formula & symmetry & case & theory & remark & change in relaxed work of separation per Co atom (bulk-to-surface segregation energy, negative if embrittling) [eV] & relative change in relaxed work of separation with respect to the pure crystal [%] \\
\hline
cubic Al (aluminum) & Fm$\bar{3}$m & (111) cleavage with Co replacing Al atoms at the fracture plane, Γ_Co = 3.63 nm⁻² (1 per 4 primitive 2D cells), cell charge q = 0, cleaved between atomic planes spaced by 2.30 Å & r2SCAN+rVV10 on r2SCAN geometries & the same calculation in r2SCAN missed its lab check & 0.29 & 7.5 \\